Relaxed structures from a DFT study of the reaction Si-O + H2S → Si-SH + H-O of one molecule with one Si-O bond in borophosphosilicate glass with three B and two P to 14 Si (modelled as Si28B6P4O75)

They can include metastable forms, forms that only their symmetry keeps from distorting, and reference structures, such as a clean host or a free molecule. Many lattices were held, and may come from another functional. Learned potentials proposed many of the starting structures, and made any amorphous part.

A cell of the film with the gas or its products, at a minimum along the reaction's path (6 B, 2 H, 75 O, 4 P, 1 S and 28 Si atoms), relaxed in r2SCAN+rVV10:
116
Lattice="11.5217 0.0742 -0.0318 0.0749 11.6752 -0.374 -0.0308 -0.3733 11.58" pbc="T T T"
O 2.057 3.438 0.246
Si 8.481 8.252 0.241
O 3.809 10.514 0.197
O 6.316 11.328 0.17
Si 3.623 3.833 0.323
O 3.854 5.446 0.26
Si 0.301 0.831 0.434
Si 7.229 0.929 0.373
O 1.752 6.713 0.398
O 4.028 7.891 0.542
O 9.141 9.702 0.458
O 11.157 11.391 0.813
P 3.233 6.718 0.899
O 8.634 0.605 1.102
O 6.556 2.197 1.149
O 9.4 5.229 1.056
Si 5.002 11.099 1.089
Si 9.622 11.04 1.212
B 1.188 3.259 1.296
O 0.419 2.141 1.374
O 8.352 7.571 1.706
H 5.167 7.967 1.707
O 4.245 3.43 1.75
O 4.434 0.878 1.993
Si 5.267 2.25 2.135
O 1.139 4.202 2.279
Si 8.812 6.118 2.273
O 3.118 6.499 2.444
O 5.442 10.283 2.391
O 5.645 7.939 2.579
O 9.554 10.867 2.817
O 7.522 5.381 2.895
B 5.817 9.178 3.098
O 10.015 6.339 3.324
O 5.309 5.412 3.599
O 5.709 2.502 3.67
B 6.574 5.91 3.734
Si 3.804 5.871 3.807
Si 1.43 4.046 3.864
S 3.003 9.903 4.034
O 1.503 2.479 4.198
O 2.887 4.625 4.218
Si 10.352 11.136 4.196
O 0.024 0.344 4.323
O 6.381 9.344 4.341
O 0.308 4.843 4.695
O 6.935 6.792 4.704
Si 10.53 5.869 4.774
H 1.932 9.581 4.785
O 10.96 9.747 4.783
O 4.536 0.715 4.874
O 6.97 1.007 5.114
P 5.631 1.818 5.069
O 3.653 6.94 5.052
Si 0.924 1.358 5.186
Si 7.142 8.266 5.287
O 8.711 8.611 5.289
Si 3.544 11.471 5.328
O 9.332 5.054 5.471
O 10.94 7.203 5.605
O 9.316 0.131 5.685
Si 10.244 8.654 5.743
O 2.124 0.651 6
Si 8.169 1.132 6.233
O 5.425 2.733 6.18
O 11.5 2.14 6.252
O 8.641 2.665 6.269
P 4.116 6.646 6.531
O 5.28 5.78 6.678
O 4.183 11.032 6.737
Si 9.081 4.131 6.772
O 6.708 8.403 6.845
O 4.356 8.066 7.143
O 2.833 6.107 7.252
O 10.403 9.137 7.273
O 1.61 3.832 7.368
Si 0.227 3.051 7.527
O 7.568 0.574 7.607
O 10.505 4.129 7.582
O 7.989 4.854 7.694
B 5.671 8.158 7.68
Si 2.64 4.766 8.173
O 10.943 -0.098 8.506
O 3.984 3.975 8.457
Si 10.259 10.149 8.499
Si 4.556 -0.191 8.598
O 4.73 1.409 8.61
O 6.058 10.805 8.59
O 9.408 1.875 8.877
O 0.382 2.1 8.875
O 8.722 10.459 8.876
Si 7.436 -0.134 9.045
O 5.807 8.04 9.014
P 10.684 1.274 9.233
Si 4.916 2.892 9.189
O 6.432 3.413 9.243
Si 7.439 4.666 9.197
O 3.512 10.983 9.267
O 2.013 5.223 9.585
O 6.711 5.998 9.745
O 11.095 9.572 9.745
O 0.457 7.331 9.882
B 6.539 7.34 9.923
B 0.651 8.674 9.977
O 8.732 4.417 10.151
O 1.887 9.152 10.268
O 7.385 0.808 10.372
Si 0.976 5.968 10.547
Si 2.754 10.479 10.591
O 10.827 0.983 10.74
O 4.389 2.763 10.725
O 11.253 5.059 10.8
O 9.402 6.889 10.946
O 7.049 8.001 11.016
Si 9.675 5.287 11.108
O 1.692 -0.006 11.453

A cell of the film with the gas or its products, at a minimum along the reaction's path (6 B, 2 H, 75 O, 4 P, 1 S and 28 Si atoms), relaxed in r2SCAN+rVV10:
116
Lattice="11.5217 0.0742 -0.0318 0.0749 11.6752 -0.374 -0.0308 -0.3733 11.58" pbc="T T T"
O 1.727 0.328 0.011
O 1.999 3.402 0.231
O 4.208 7.704 0.332
Si 8.496 8.151 0.278
O 3.8 10.449 0.268
O 6.337 11.089 0.295
Si 7.173 0.738 0.426
Si 3.593 3.65 0.373
O 1.896 6.565 0.403
Si 0.28 0.792 0.506
O 3.97 5.228 0.494
O 9.163 9.593 0.505
P 3.395 6.631 0.869
O 11.123 11.363 0.886
O 8.608 0.497 1.115
O 9.493 5.144 1.116
O 6.458 1.989 1.187
Si 5.039 10.786 1.218
B 1.154 3.235 1.306
Si 9.598 10.944 1.253
O 0.383 2.121 1.422
O 8.278 7.429 1.719
O 4.063 2.978 1.759
S 1.107 9.089 2.102
Si 5.238 1.997 2.252
O 1.145 4.175 2.295
Si 8.852 6.023 2.312
O 4.646 0.503 2.401
O 3.232 6.618 2.439
O 5.412 9.695 2.359
H 1.215 10.221 2.812
O 9.458 10.765 2.852
O 7.598 5.242 2.976
H 1.667 8.362 3.079
O 10.043 6.302 3.36
O 5.337 5.473 3.498
O 5.72 2.545 3.703
B 6.628 5.856 3.721
B 5.314 9.801 3.722
Si 3.826 5.891 3.777
Si 1.465 4.013 3.872
O 11.354 0.49 4.192
O 1.54 2.445 4.225
O 2.935 4.617 4.16
Si 10.278 11.091 4.201
O 4.189 10.364 4.264
O 6.316 9.374 4.534
O 6.944 6.857 4.575
O 0.368 4.824 4.728
Si 10.575 5.842 4.806
O 10.979 9.774 4.838
O 3.656 6.965 5.02
Si 0.955 1.205 5.065
O 6.902 1.003 5.203
P 5.737 2.064 5.188
O 4.431 1.229 5.327
Si 7.167 8.255 5.316
O 8.731 8.61 5.276
Si 3.739 11.507 5.297
O 2.107 0.148 5.445
O 9.393 5.013 5.519
O 10.965 7.195 5.613
O 9.228 0.011 5.714
Si 10.266 8.647 5.756
O 8.787 2.555 6.239
O 5.892 3.118 6.174
Si 8.164 1.079 6.274
O 0.256 1.795 6.389
P 4.148 6.632 6.489
O 5.323 5.774 6.558
Si 9.194 4.019 6.781
O 4.01 11.065 6.816
O 6.791 8.247 6.897
O 4.406 8.036 7.129
O 2.889 6.04 7.215
O 10.395 9.084 7.302
O 1.766 3.685 7.416
O 10.662 3.975 7.503
Si 0.383 2.892 7.551
O 7.588 0.574 7.678
B 5.717 8.067 7.705
O 8.115 4.686 7.753
Si 2.741 4.717 8.178
O 4.126 4 8.486
Si 10.245 10.083 8.537
O 6.021 10.727 8.51
Si 4.535 -0.181 8.627
O 10.905 -0.151 8.554
O 4.812 1.412 8.554
O 8.694 10.374 8.89
O 9.428 1.866 8.953
O 0.424 2.009 8.951
O 5.801 7.932 9.037
Si 7.403 -0.23 9.06
Si 4.983 2.861 9.237
P 10.688 1.224 9.291
Si 7.543 4.565 9.253
O 6.506 3.338 9.373
O 3.563 11.095 9.404
O 2.08 5.186 9.564
O 6.809 5.923 9.715
O 11.08 9.491 9.778
B 6.585 7.251 9.925
O 0.544 7.294 9.963
B 0.682 8.646 10
O 8.823 4.342 10.222
O 1.909 9.193 10.198
O 7.288 0.644 10.426
Si 1.071 5.911 10.575
O 4.346 2.656 10.721
Si 2.769 10.476 10.662
O 10.828 0.906 10.791
O 11.341 5.007 10.834
O 9.472 6.811 11.021
O 7.113 7.927 10.99
Si 9.768 5.218 11.169

A cell of the film with the gas or its products, at a minimum along the reaction's path (6 B, 2 H, 75 O, 4 P, 1 S and 28 Si atoms), relaxed in r2SCAN+rVV10:
116
Lattice="11.5217 0.0742 -0.0318 0.0749 11.6752 -0.374 -0.0308 -0.3733 11.58" pbc="T T T"
O 2.172 3.21 0.011
O 3.907 10.404 0.122
Si 8.421 8.182 0.16
Si 3.716 3.61 0.336
O 1.882 6.628 0.276
O 4.22 7.682 0.349
O 6.418 11.19 0.333
Si 0.301 0.666 0.383
O 9.074 9.628 0.435
O 3.905 5.214 0.469
Si 7.261 0.857 0.641
P 3.349 6.627 0.827
O 11.102 11.293 0.813
B 1.225 3.156 1.015
Si 5.076 10.783 1.133
O 0.417 2.074 1.176
O 9.486 5.246 1.203
Si 9.603 10.888 1.283
O 8.651 0.539 1.383
O 6.516 2.023 1.503
O 8.061 7.47 1.578
O 4.061 2.974 1.777
O 1.162 4.191 1.907
O 4.57 0.459 2.336
Si 8.686 6.144 2.286
O 5.38 9.673 2.256
Si 5.154 1.967 2.377
O 3.111 6.613 2.388
O 7.462 5.295 2.917
O 9.523 10.517 2.855
S 1.744 11.421 3.059
H 2.899 0.283 3.415
O 5.207 5.396 3.439
O 9.731 6.593 3.421
Si 1.271 4.145 3.522
B 6.464 5.88 3.643
B 5.418 9.731 3.619
Si 3.684 5.797 3.688
O 5.332 2.359 3.937
O 2.801 4.479 3.933
O 0.878 2.68 4.003
O 0.346 5.231 4.227
O 6.586 9.494 4.27
O 4.298 10.02 4.34
Si 9.963 11.071 4.307
O 10.702 0.768 4.439
O 6.707 6.938 4.459
Si 0.702 1.209 4.589
Si 10.49 5.96 4.692
O 3.51 6.782 4.986
O 10.855 9.898 5.029
Si 7.134 8.297 5.194
O 8.714 8.477 5.259
O 8.76 11.47 5.304
O 3.974 0.838 5.392
P 5.168 1.866 5.413
O 9.521 4.859 5.375
H 1.667 10.348 5.421
O 6.429 0.959 5.606
O 10.925 7.207 5.647
Si 3.831 10.947 5.574
Si 10.193 8.634 5.836
O 8.559 2.437 6.146
O 2.359 10.538 6.067
O 1.032 1.349 6.173
Si 7.87 0.997 6.389
O 5.025 2.961 6.353
P 4.095 6.524 6.427
O 5.32 5.735 6.5
Si 9.375 3.774 6.586
O 6.65 8.373 6.737
O 10.924 3.403 6.903
O 4.742 10.847 6.893
O 4.3 7.969 6.988
O 2.893 5.927 7.225
Si 0.739 2.505 7.256
O 1.981 3.499 7.337
O 10.183 8.983 7.406
B 5.605 8.069 7.545
O 8.586 4.55 7.749
O 7.609 0.599 7.92
Si 2.764 4.608 8.187
O 10.776 -0.194 8.341
Si 10.234 10.072 8.57
O 4.828 1.385 8.666
O 0.592 1.764 8.728
O 4.143 4.037 8.726
Si 4.73 -0.229 8.763
O 9.595 1.995 8.89
O 5.73 7.899 8.871
O 6.151 10.822 9.024
P 10.769 1.171 9.134
O 6.63 3.359 9.111
Si 7.724 4.548 9.113
O 8.776 10.443 9.152
Si 5.108 2.865 9.254
O 7.016 5.986 9.324
O 3.529 10.984 9.253
Si 7.519 -0.123 9.361
O 1.917 5.074 9.466
B 6.644 7.252 9.662
O 11.245 9.557 9.709
O 0.475 7.251 9.84
B 0.746 8.582 9.914
O 2.011 9.003 10.177
O 8.759 4.346 10.342
Si 1.013 5.883 10.497
O 10.907 0.75 10.61
Si 2.814 10.357 10.55
O 7.511 0.855 10.669
O 4.722 2.69 10.837
O 7.119 7.926 10.755
O 11.3 4.997 10.868
O 9.478 6.836 11.023
Si 9.742 5.242 11.231
O 1.71 -0.218 11.506

A cell of the film after the reaction (6 B, 2 H, 75 O, 4 P, 1 S and 28 Si atoms), relaxed in r2SCAN+rVV10:
116
Lattice="11.5217 0.0742 -0.0318 0.0749 11.6752 -0.374 -0.0308 -0.3733 11.58" pbc="T T T"
O 2.164 3.22 0.016
O 3.916 10.395 0.104
Si 8.424 8.181 0.162
Si 3.715 3.6 0.331
O 1.901 6.613 0.262
O 4.237 7.671 0.327
O 6.425 11.183 0.341
Si 0.305 0.665 0.391
O 9.078 9.627 0.436
O 3.927 5.203 0.451
Si 7.26 0.854 0.646
P 3.37 6.616 0.809
O 11.106 11.291 0.819
B 1.22 3.161 1.022
Si 5.073 10.775 1.127
O 0.417 2.074 1.182
O 9.502 5.25 1.206
Si 9.604 10.888 1.284
O 8.656 0.54 1.379
O 6.513 2.017 1.509
O 8.071 7.468 1.581
O 4.057 2.968 1.774
O 1.151 4.195 1.916
O 4.56 0.45 2.325
Si 8.703 6.146 2.291
O 5.361 9.664 2.253
Si 5.147 1.957 2.375
O 3.138 6.602 2.371
O 7.484 5.294 2.926
O 9.517 10.519 2.856
S 1.735 11.421 3.06
H 2.894 0.274 3.436
O 5.225 5.373 3.432
O 9.75 6.595 3.423
Si 1.274 4.148 3.529
B 6.475 5.876 3.639
B 5.406 9.727 3.616
Si 3.702 5.786 3.675
O 5.324 2.341 3.935
O 2.809 4.476 3.924
O 0.883 2.684 4.014
O 0.359 5.236 4.248
O 6.58 9.503 4.262
O 4.286 10.007 4.341
Si 9.949 11.084 4.305
O 10.691 0.778 4.43
O 6.698 6.947 4.443
Si 0.694 1.21 4.591
Si 10.502 5.97 4.702
O 3.54 6.774 4.972
O 10.841 9.918 5.039
Si 7.13 8.303 5.182
O 8.71 8.48 5.246
O 8.736 11.49 5.287
O 3.961 0.825 5.392
P 5.136 1.876 5.417
O 9.529 4.874 5.389
H 1.652 10.346 5.427
Si 3.821 10.935 5.575
O 6.406 0.994 5.652
O 10.928 7.225 5.65
Si 10.184 8.646 5.836
O 2.35 10.526 6.07
O 1.015 1.338 6.178
O 8.562 2.45 6.157
O 4.947 2.988 6.327
Si 7.864 1.014 6.4
P 4.113 6.513 6.418
O 5.347 5.739 6.502
Si 9.381 3.785 6.598
O 6.648 8.378 6.726
O 10.928 3.408 6.914
O 4.735 10.835 6.892
O 4.301 7.958 6.988
O 2.908 5.904 7.2
Si 0.738 2.498 7.261
O 1.99 3.479 7.335
O 10.16 8.991 7.407
B 5.609 8.068 7.54
O 8.59 4.557 7.762
O 7.627 0.6 7.93
Si 2.77 4.598 8.175
O 10.76 -0.189 8.345
O 4.84 1.389 8.639
Si 10.224 10.075 8.575
O 0.594 1.758 8.733
O 4.145 4.037 8.737
Si 4.729 -0.225 8.755
O 9.599 2.007 8.91
O 5.741 7.904 8.866
O 6.148 10.826 9.022
P 10.768 1.173 9.143
O 6.63 3.359 9.116
Si 7.724 4.549 9.123
O 8.771 10.442 9.171
Si 5.109 2.86 9.254
O 7.01 5.984 9.335
O 3.525 11.009 9.251
Si 7.517 -0.122 9.369
O 1.911 5.077 9.441
B 6.644 7.254 9.667
O 11.243 9.556 9.704
O 0.481 7.254 9.844
B 0.748 8.586 9.908
O 2.013 9.014 10.157
O 8.757 4.347 10.353
Si 1.02 5.881 10.487
Si 2.816 10.364 10.543
O 10.912 0.743 10.616
O 7.503 0.858 10.675
O 4.712 2.659 10.832
O 7.119 7.926 10.761
O 11.305 4.999 10.862
O 9.481 6.837 11.021
Si 9.748 5.244 11.232
O 1.715 -0.218 11.519

A cell of the film with the gas or its products, at a minimum along the reaction's path (6 B, 2 H, 75 O, 4 P, 1 S and 28 Si atoms), relaxed in r2SCAN+rVV10:
116
Lattice="11.586 -0.1033 0.2494 -0.1051 11.793 0.2544 0.2481 0.2535 11.7058" pbc="T T T"
P 1.45 9.821 0.332
O 8.325 1.27 0.365
Si 7.211 2.448 0.44
O -0.035 9.644 0.713
Si 1.796 6.923 0.75
O 0.204 6.748 0.875
O 2.152 8.54 0.899
O 5.848 1.868 1.119
O 9.5 8.045 1.084
O 1.935 10.992 1.213
O 7.74 3.671 1.332
B 5.959 7.742 1.257
Si 5.557 10.514 1.318
O 7.168 10.746 1.416
O 5.291 8.922 1.486
O 0.144 0.978 1.701
O 9.507 5.486 1.792
Si 10.326 6.838 1.789
O 2.635 6.143 1.89
Si 1.429 0.131 2.166
O 10.042 2.903 2.296
Si 8.935 4.081 2.327
O 6.09 6.861 2.299
O 2.613 1.133 2.519
Si 5.571 1.116 2.523
O 4.917 11.39 2.534
O 9.371 0.329 2.894
Si 10.526 1.477 2.853
O 10.603 7.341 3.338
O 6.929 1.107 3.368
O 4.563 1.965 3.466
Si 2.679 6.191 3.517
B 3.223 1.758 3.55
O 0.907 10.945 3.633
O 8.328 4.264 3.809
Si 5.675 7.041 3.866
O 1.35 7.106 3.888
Si 8.142 0.25 3.951
O 4.063 6.835 4.018
O 2.482 4.77 4.216
O 10.996 1.67 4.409
O 11.219 5.097 4.368
P 11.434 6.536 4.393
O 5.993 8.518 4.387
O 7.642 10.523 4.537
O 2.548 2.217 4.637
O 6.545 6.004 4.736
B 1.413 10.539 4.829
Si 7.549 4.792 5.109
O 2.691 10.868 5.178
O 8.601 1.01 5.305
Si 2.82 3.66 5.332
Si 6.523 9.688 5.344
O 0.585 9.807 5.632
Si 10.051 1.565 5.72
O 6.703 3.573 5.737
O 11.072 7.263 5.721
O 5.281 10.685 5.672
O 4.355 3.9 5.774
B 5.467 3.164 6.121
O 8.646 5.223 6.25
Si 0.403 8.383 6.348
Si 3.816 10.662 6.333
O 9.96 2.952 6.495
O 1.853 7.699 6.537
O 1.837 3.684 6.618
O 10.677 0.441 6.725
O 7.159 9.036 6.681
O 5.371 2.017 6.841
O 3.635 9.199 7.025
Si 9.393 4.219 7.294
B 2.789 8.203 7.394
O 3.646 11.8 7.449
O 1.011 1.338 7.713
Si 4.426 1.295 7.932
Si 1.775 2.758 7.947
O 10.716 4.875 8.025
O 11.273 8.461 8.012
P 11.179 0.617 8.199
Si 7.486 9.465 8.213
O 9.057 9.838 8.341
O 3.245 2.313 8.411
O 8.331 3.795 8.422
O 6.53 10.699 8.557
O 2.878 7.711 8.651
O 5.779 4.45 8.825
H 4.563 9.135 8.776
Si 10.524 9.562 8.909
O 11.401 10.938 8.855
O 0.873 3.576 9.023
O 3.513 5.2 9.037
O 0.95 6.005 8.996
O 10.309 1.346 9.11
O 5.266 0.852 9.214
B 4.865 5.372 9.24
O 7.239 8.196 9.203
P 11.503 4.722 9.38
Si 2.462 6.376 9.448
Si 7.277 4.298 9.513
O 5.254 6.53 9.874
Si 5.957 11.34 10.042
O 7.696 5.761 10.101
S 4.651 9.464 10.064
H 3.343 9.979 10.208
Si 6.756 7.073 10.252
O 10.539 8.996 10.417
O 10.693 4.731 10.584
O 1.915 10.286 10.598
O 7.513 11.599 10.557
O 7.097 3.219 10.676
O 2.521 6.659 11.025
O 5.285 11.368 11.634
O 6.733 7.675 11.744
Si 10.363 9.522 11.925
O 9.671 10.951 11.933
Si 8.277 11.756 11.959

A cell of the film with the gas or its products, at a minimum along the reaction's path (6 B, 2 H, 75 O, 4 P, 1 S and 28 Si atoms), relaxed in r2SCAN+rVV10:
116
Lattice="11.586 -0.1033 0.2494 -0.1051 11.793 0.2544 0.2481 0.2535 11.7058" pbc="T T T"
O 8.556 1.295 0.387
Si 7.43 2.459 0.377
Si 1.836 6.88 0.784
P 1.558 9.857 0.795
O 6.047 1.817 0.918
O 0.253 6.698 0.987
O 2.234 8.46 0.993
Si 5.626 10.381 1.069
B 6.058 7.72 1.24
O 7.213 10.748 1.202
O 7.838 3.717 1.283
O 9.722 8.206 1.286
O 5.364 8.86 1.539
O 0.075 0.925 1.911
O 9.487 5.623 1.908
O 2.677 6.04 1.88
Si 10.426 6.906 1.945
O 4.896 11.392 2.095
O 10.141 3.007 2.231
O 6.153 6.758 2.205
O 1.044 10.233 2.228
Si 5.537 1.076 2.253
Si 8.995 4.147 2.321
O 2.57 0.606 2.568
O 9.205 0.508 2.908
Si 10.438 1.573 2.896
O 4.401 1.987 2.949
Si 1.015 11.733 2.891
B 3.175 1.544 3.327
O 6.691 1.007 3.372
Si 2.755 6.065 3.501
O 10.743 7.347 3.502
O 8.359 4.161 3.803
Si 5.742 6.972 3.776
Si 8.001 0.303 3.968
O 4.156 6.688 3.982
O 1.488 7.007 3.994
O 2.524 4.622 4.144
O 6.052 8.475 4.222
O 0.559 11.415 4.398
O 10.816 1.81 4.457
O 2.605 2.039 4.461
O 11.287 5.064 4.47
P 11.568 6.493 4.527
O 7.645 10.531 4.526
O 6.656 6.001 4.669
Si 7.639 4.801 5.09
Si 2.887 3.459 5.189
Si 6.47 9.657 5.212
O 8.437 1.066 5.337
B 1.209 10.652 5.313
O 5.209 10.656 5.436
O 2.562 10.734 5.451
O 4.428 3.734 5.598
Si 9.905 1.592 5.76
O 6.788 3.645 5.82
O 11.247 7.188 5.875
O 0.425 9.807 6.027
B 5.559 3.152 6.108
O 8.777 5.304 6.153
Si 3.886 10.542 6.358
O 1.929 3.409 6.496
O 9.923 2.956 6.562
Si 0.433 8.32 6.621
O 6.961 8.994 6.603
O 10.521 0.444 6.756
O 1.936 7.792 6.775
O 5.487 2.057 6.903
O 3.963 9.045 6.984
Si 9.521 4.341 7.232
O 3.913 11.72 7.449
B 3.056 8.157 7.477
O 0.957 1.162 7.736
Si 4.546 1.26 7.933
Si 1.792 2.574 7.873
O 10.902 4.944 7.887
Si 7.307 9.259 8.148
P 11.059 0.565 8.219
O 11.136 8.279 8.209
O 8.867 9.687 8.216
O 3.249 2.128 8.398
O 8.486 4.021 8.397
O 3.335 7.5 8.638
O 6.362 10.447 8.696
O 1.2 5.946 8.845
O 0.933 3.513 8.88
O 5.938 4.48 8.921
Si 10.283 9.446 8.92
O 11.131 10.855 8.885
O 7.07 7.956 9.064
O 5.45 0.906 9.22
O 10.287 1.368 9.154
P 11.678 4.738 9.244
O 3.647 5.021 9.275
S 2.161 9.955 9.267
Si 7.459 4.36 9.546
B 4.978 5.264 9.484
Si 2.656 6.296 9.477
H 2.007 11.249 9.569
H 3.405 9.906 9.765
Si 6.24 11.45 9.959
O 7.832 5.77 10.264
O 5.312 6.358 10.259
Si 6.808 7.016 10.346
O 10.083 8.962 10.44
O 10.873 4.808 10.45
O 7.749 11.791 10.451
O 7.397 3.158 10.582
O 2.494 6.682 11.019
O 5.473 10.762 11.211
O 6.906 7.838 11.722
O 0.49 9.773 11.741
Si 10.465 9.536 11.893
O 2.656 11.138 11.926
Si 8.472 11.807 11.913
O 9.868 11.016 12.02

A cell of the film with the gas or its products, at a minimum along the reaction's path (6 B, 2 H, 75 O, 4 P, 1 S and 28 Si atoms), relaxed in r2SCAN+rVV10:
116
Lattice="11.586 -0.1033 0.2494 -0.1051 11.793 0.2544 0.2481 0.2535 11.7058" pbc="T T T"
O 8.296 1.078 0.384
Si 7.234 2.311 0.495
Si 1.726 6.969 0.761
O 11.414 9.643 0.764
O 0.155 6.684 0.947
O 1.971 8.595 0.956
O 1.794 11.072 1.011
O 9.472 7.963 1.064
O 5.859 1.716 1.158
B 5.865 7.744 1.267
O 7.768 3.504 1.418
O 6.968 10.613 1.358
O 5.067 8.841 1.535
Si 5.351 10.427 1.465
O 0.146 1.016 1.829
Si 10.273 6.782 1.836
O 9.451 5.427 1.87
O 2.62 6.18 1.86
Si 1.472 0.145 2.072
O 2.706 1.131 2.338
O 6.078 6.865 2.297
Si 8.9 4.023 2.433
O 10.043 2.884 2.488
Si 5.569 1.045 2.605
O 4.904 11.301 2.755
O 9.39 0.29 3.019
Si 10.536 1.451 3.017
O 6.932 1.036 3.431
B 3.209 1.754 3.436
O 10.518 7.322 3.389
O 4.557 1.946 3.494
Si 2.63 6.19 3.49
O 1.11 10.905 3.537
O 1.292 7.096 3.839
O 8.216 4.241 3.875
Si 5.618 7.069 3.853
O 4.019 6.817 3.999
Si 8.144 0.21 4.053
O 2.408 4.771 4.188
O 5.877 8.584 4.334
O 2.429 2.214 4.446
P 11.389 6.561 4.447
O 11.141 5.128 4.508
O 10.971 1.614 4.587
O 7.692 10.466 4.648
B 1.661 10.54 4.725
O 6.502 6.074 4.758
O 2.899 10.995 5.085
Si 7.447 4.822 5.156
Si 2.664 3.598 5.262
O 8.523 1.044 5.387
Si 6.536 9.607 5.381
O 0.917 9.731 5.527
O 6.544 3.652 5.792
O 4.172 3.791 5.81
O 11.151 7.352 5.776
Si 9.969 1.563 5.861
O 5.432 10.696 5.898
B 5.341 3.185 6.204
O 8.553 5.237 6.289
Si 0.704 8.34 6.293
O 2.085 7.498 6.431
Si 3.878 10.713 6.361
O 1.613 3.534 6.497
O 9.904 2.967 6.617
O 7.13 8.727 6.613
O 10.484 0.407 6.89
O 3.581 9.243 6.923
O 5.341 2.1 7.03
Si 9.338 4.283 7.346
B 2.925 8.14 7.329
O 3.614 11.877 7.441
O 0.305 8.648 7.814
H 6.777 11.187 7.837
O 0.826 1.284 7.862
Si 1.565 2.736 7.907
O 9.433 9.106 7.946
Si 4.267 1.379 8
O 10.649 5.03 8.008
Si 7.822 9.176 8.014
O 7.565 10.762 8.192
P 10.988 0.564 8.362
O 3.054 2.377 8.375
O 8.323 3.878 8.521
O 3.028 7.714 8.604
Si 10.738 9.329 8.847
O 1.011 6.054 8.891
O 0.717 3.634 8.954
O 5.774 4.454 8.984
O 11.183 10.886 9.012
O 3.527 5.221 9.157
O 7.41 8.176 9.225
O 10.141 1.298 9.288
P 11.481 4.865 9.337
B 4.875 5.418 9.331
O 4.983 0.973 9.379
Si 2.492 6.447 9.439
S 4.968 9.716 9.49
Si 7.276 4.311 9.65
H 3.656 9.897 9.815
O 5.276 6.623 9.862
O 7.657 5.766 10.281
Si 6.773 7.133 10.285
O 10.562 8.738 10.337
Si 5.476 11.499 10.432
O 1.936 10.134 10.481
O 10.722 4.957 10.571
O 7.074 11.708 10.617
O 7.145 3.161 10.754
O 2.437 6.787 11.004
O 9.337 10.668 11.626
O 6.679 7.797 11.751
Si 10.266 9.38 11.787
P 1.602 10.083 11.903
O 4.839 11.376 11.922
Si 8.067 11.616 11.889

A cell of the film after the reaction (6 B, 2 H, 75 O, 4 P, 1 S and 28 Si atoms), relaxed in r2SCAN+rVV10:
116
Lattice="11.586 -0.1033 0.2494 -0.1051 11.793 0.2544 0.2481 0.2535 11.7058" pbc="T T T"
P 1.398 9.801 0.291
O 8.268 1.132 0.353
Si 7.194 2.354 0.491
Si 1.765 6.918 0.78
O 11.454 9.625 0.837
O 0.185 6.639 0.911
O 9.506 7.962 1.03
O 2.002 8.539 1.011
O 5.845 1.744 1.183
O 1.852 11.001 1.157
B 5.897 7.753 1.27
O 7.721 3.555 1.408
O 6.99 10.659 1.402
O 5.111 8.861 1.543
Si 5.372 10.451 1.478
O 0.115 0.961 1.766
O 9.435 5.451 1.838
Si 10.302 6.775 1.796
O 2.651 6.117 1.876
Si 1.42 0.109 2.159
O 10.037 2.886 2.325
O 6.121 6.876 2.298
Si 8.905 4.035 2.385
O 2.622 1.11 2.48
Si 5.557 1.071 2.634
O 4.897 11.327 2.757
Si 10.512 1.473 2.919
O 9.351 0.331 2.995
O 10.576 7.315 3.345
O 6.909 1.079 3.482
B 3.184 1.743 3.539
O 4.529 1.96 3.513
Si 2.687 6.166 3.505
O 0.96 10.907 3.634
O 1.344 7.08 3.83
O 8.291 4.2 3.868
Si 5.681 7.059 3.862
O 4.077 6.8 3.999
Si 8.14 0.25 4.075
O 2.456 4.764 4.235
O 11.205 5.068 4.343
P 11.438 6.505 4.375
O 5.951 8.563 4.357
O 10.981 1.729 4.464
O 2.465 2.21 4.592
O 6.575 6.045 4.741
O 7.68 10.513 4.677
B 1.544 10.511 4.801
Si 7.511 4.788 5.145
O 2.775 10.991 5.145
Si 2.72 3.626 5.343
O 8.598 1.067 5.397
Si 6.517 9.65 5.399
O 0.841 9.646 5.587
O 11.166 7.21 5.741
Si 10.067 1.588 5.788
O 6.6 3.627 5.784
O 5.339 10.696 5.793
O 4.236 3.843 5.859
B 5.392 3.191 6.219
O 8.625 5.186 6.281
Si 0.672 8.22 6.298
Si 3.833 10.712 6.362
O 2.093 7.453 6.451
O 1.677 3.602 6.59
O 10.736 0.391 6.685
O 10.001 2.931 6.654
O 7.102 8.82 6.669
O 3.552 9.239 6.929
O 5.37 2.093 7.021
B 2.91 8.137 7.344
Si 9.396 4.247 7.36
O 3.615 11.877 7.451
O 0.172 8.421 7.806
O 0.853 1.334 7.922
Si 4.32 1.359 8.002
Si 1.627 2.763 7.976
O 10.697 4.999 8.04
O 9.406 9.308 7.973
Si 7.791 9.295 8.058
P 11.096 0.449 8.206
O 7.332 10.844 8.17
O 3.112 2.361 8.421
O 8.37 3.849 8.533
O 2.991 7.741 8.632
H 7.821 11.458 8.741
Si 10.769 9.319 8.809
O 11.465 10.795 8.771
O 5.815 4.487 8.912
O 0.756 3.626 9.04
O 1.025 6.041 8.968
O 10.032 0.942 9.077
O 3.563 5.24 9.113
B 4.913 5.445 9.271
O 7.451 8.246 9.255
O 5.067 0.95 9.363
P 11.501 4.851 9.389
Si 2.521 6.445 9.458
S 4.928 9.672 9.531
Si 7.296 4.333 9.622
O 5.311 6.648 9.806
H 3.651 9.841 9.983
O 7.684 5.796 10.23
Si 6.796 7.164 10.265
O 10.59 8.854 10.337
Si 5.516 11.453 10.408
O 10.704 4.934 10.6
O 1.978 10.149 10.577
O 7.136 11.633 10.614
O 7.104 3.205 10.747
O 2.517 6.755 11.029
O 6.69 7.788 11.748
O 9.399 10.732 11.722
Si 10.309 9.425 11.816
O 4.896 11.395 11.914
Si 8.091 11.64 11.929
